DFT results

## Bi4O3S3 (space group P2/m)
r2SCAN meta-GGA results
electron effective mass m*: 0.29 m0

## Li2AuBi (space group #216)
r2SCAN+SOC results
E_f: -0.45 eV per atom

## rutile-type tungsten dioxide
GGA-PBEsol results
density of states N(E) averaged over approximately EF ± 0.2 eV: 0.276 states/eV per atom

## Si3P4 (space group P63/m), at 2 GPa
GGA-PBE results
volume change: -2.501 %